First-principles data

formula  symmetry  method  electron band mass [m0]
SrMgF4  P21  DFT (r2SCAN)  0.55
monoclinic Ca2LaSbO6  #14  DFT (r2SCAN)  0.92
monoclinic TiSbO3Cl  #12  r²SCAN+rVV10  2.10
orthorhombic CsAuO2  #63  DFT (r2SCAN)  2.10
CaTe2  I4/mcm  r²SCAN+rVV10  0.46
CoZrF6  R-3m  r²SCAN+U  11.00
triclinic Y6CoCl10  #2  r²SCAN+rVV10  21.00
CsLiO  Cmce  r²SCAN+rVV10  0.82
In2S3  C2/m  DFT (r2SCAN)  0.14
tetragonal Ac2GeMoO8  #82  DFT (r2SCAN)  4.90
trigonal Nb3SI4Cl3  #156  r²SCAN+rVV10  2.80
CaFe2O4-type magnesium aluminum oxide  -  DFT (r2SCAN)  0.40
cubic LaMn3Ga4O12  #204  r²SCAN+U  8.80
Cs2AgBr3Cl  Amm2  r²SCAN+rVV10  7.40
monoclinic C4H14N2O10Te2V2  #14  r²SCAN+U+rVV10  14.00
monoclinic FePdTeO6  #5  r²SCAN+U  2.90
orthorhombic KNb3O8 (potassium triniobate)  #59  DFT (r2SCAN)  1.10
Li4Fe3TeO12  P2  r²SCAN+U  9.60
triclinic BaCr10S16  #2  DFT (r2SCAN)  2.50
monoclinic K2HfBr2Cl4  #12  r²SCAN+rVV10  2.60
monoclinic Cd2Mn3O8  #12  r²SCAN+U  1.60
monoclinic AgNiCoF6  #15  r²SCAN+U  13.00
Ru(HF2)F3  C2/c  r²SCAN+rVV10  45.00
monoclinic AuRuF6  #12  r²SCAN+rVV10  6.60
monoclinic NaAgV2O4F4  #13  DFT (r2SCAN)  18.00
orthorhombic Ag2HgSF2  #63  DFT (r2SCAN)  0.44
orthorhombic LiMnAlO4  #74  r²SCAN+U  1.60
triclinic C4H8BF4N5  #2  r²SCAN+rVV10  13.00
orthorhombic FrGdCdTe3  #63  r²SCAN+rVV10  41.00
monoclinic Li3RhO4  #12  DFT (r2SCAN)  12.00
tetragonal Ac2CuO4  #139  DFT (r2SCAN)  1.50
Bi12TiO20  I23  DFT (r2SCAN)  0.72